Formula & Space group & System & Functional & Remark & Result \\
\hline
ordered GaSe0.5S0.5 & P2/m & - & DFT-HSE06 & - & average distance from the Ga site to its 4 nearest neighbors 2.414 Å \\
intermetallic SrRh2Zn & R-3m & - & r2SCAN+D3(BJ)-ATM & - & mean density of states in a window of roughly ±0.2 eV centred on E_F 0.668 states/eV per atom; ⟨v_F⟩ 2.521 10⁵ m/s \\
GeSi2 & Imma & -2% biaxial strain in the (001) plane & GFN1-xTB (tight binding) & - & strain energy 7.475 meV atom⁻¹; mean in-plane stress (negative in compression) -2.689 GPa \\
ordered GeI1.25Br0.75 & Cm & - & r2SCAN+rVV10 & doubtful & hole effective mass m_h* harmonically averaged over directions 1.299 m_e \\
KBaBO3 & C2/m & - & DFT-HSE06 & - & average electron effective mass 0.58 m_e \\
K2NaLuF6 (potassium sodium lutetium fluoride) & I4/m & - & DFT-HSE06 & - & average volume per atom 16.5 Å^3/atom \\
orthorhombic cesium lead tribromide & Pnma & - & r2SCANh+SOC & - & computed electronic band gap 3.30 eV \\
intermetallic MoNi2Al & P4/mmm & - & DFT-HSE06 & without LO-TO splitting & maximum zone-center phonon frequency (no LO-TO splitting) 333 cm-1 \\